Computed values

Crystal; Symmetry; Method; Result
C6H3ClF5N; P-1; r2SCAN+rVV10; "per-atom electron population of the occupied Cl(3p) states 5.7; centre of gravity of the occupied Cl 3p states with respect to the top of the valence band -0.67 eV; per-atom electron population of the occupied F(2p) states 5.2; centre of gravity of the occupied F 2p states with respect to the top of the valence band -6.02 eV"
YAsP4; P21/m; r2SCAN shifted to the HSE06 gap; "principal refractive index at 589 nm (axis inclined 5° to c) 3.52; index of refraction along b at a wavelength of 589 nm 3.94; refractive index at 589 nm for light polarized almost perpendicular to the bc plane 4.11"
Ba3 S7 Zr2; Cmmm; r2SCAN+rVV10; "in-plane conduction-band effective mass 0.20 m_e; electron DOS mass mde 0.74 m_e; CB effective density of states at 300 K 1.6e+19 cm^-3; energy difference between the first and second conduction bands 0.05 eV; effective hole mass 1.5 m_e; effective hole mass in the layer plane 1.8 m_e"
CrPSe3S; C2/m; HSE06; calculated electronic band gap 1.44 eV
Al1 Mn1 Ni6; P4/mmm; r²SCAN; E_form -0.30 eV/atom
Ge4 Mg1 Pt3 Sr2; P-4m2; r²SCAN; "ratio of absorption cross-section to particle volume for a small sphere suspended in water at wavelengths of 400 to 700 nm 30 μm²/μm³; ratio of absorption cross-section to particle volume for a small sphere suspended in water at wavelengths of 700 to 1350 nm 6.7 μm²/μm³"
cooperite (platinous sulfide); -; r²SCAN; "sulfur electric field gradient (Vzz) 2.51 ×10²¹ V/m²; asymmetry parameter of the electric field gradient at S 0.00; magnitude of e²qQ/h at the S site 4.22 MHz; highest nuclear quadrupole resonance frequency of sulfur 2.11 MHz"
Y5PdIn4; P4/mmm; r²SCAN; "normalized volume derivative of the magnetic moment, (V/M)(dM/dV) 0.39; bulk modulus B 66.5 GPa"
YScAu; Pnma; r²SCAN; "real part of the dielectric function at 633 nm -1.8; imaginary part of the dielectric constant at a wavelength of 633 nm 15"
KAgO2; Pmmm; r2SCAN + SOC; electronic band gap at the r2SCAN+SOC level 0.99 eV
Co4 Cu1 Ga1 Se8; F-43m; r²SCAN; "linear pressure coefficient of Eg -0.4 meV/GPa; calculated slope of Eg versus the natural logarithm of volume 0.04 eV; calculated direct band gap deformation potential ∂Eg,dir/∂ln V -0.88 eV; bulk modulus B 96.9 GPa"
Al5 Co6 Nb1; Cmmm; r²SCAN; "closest Co–Al contact distance 2.48 angstrom; closest Nb–Co contact distance 2.51 angstrom"
Al1 Au4 Mg2 Sr1; R-3m; r²SCAN; ρλ product along the least favorable axis 22.2 ×10⁻¹⁶ Ω m²
Ba1 F12 Ta2; P1; r2SCAN shifted to the HSE06 gap; "principal refractive index at 589 nm (axis inclined 19° to c) 1.48; index of refraction at 31° to the b-axis for a wavelength of 589 nm 1.50; refractive index at 589 nm for light polarized almost perpendicular to the bc plane 1.51"
C4H6O2N2; Pc; r2SCAN+rVV10; "per-atom electron population of the occupied C(2p) states 2.5; centre of gravity of the occupied C 2p states with respect to the top of the valence band -4.87 eV; per-atom electron population of the occupied H(1s) states 0.6; centre of gravity of the occupied H 1s states with respect to the top of the valence band -5.48 eV; per-atom electron population of the occupied O(2p) states 4.7; centre of gravity of the occupied O 2p states with respect to the top of the valence band -2.99 eV"
C1 Ir1 V2; R3m; r²SCAN; "absorptive part of the interband relative permittivity at 0.5 eV 54; absorptive part of the interband relative permittivity at 0.75 eV 87; absorptive part of the interband relative permittivity at 1 eV 56; absorptive part of the interband relative permittivity at 1.25 eV 37; absorptive part of the interband relative permittivity at 1.5 eV 53; absorptive part of the interband relative permittivity at 2 eV 38"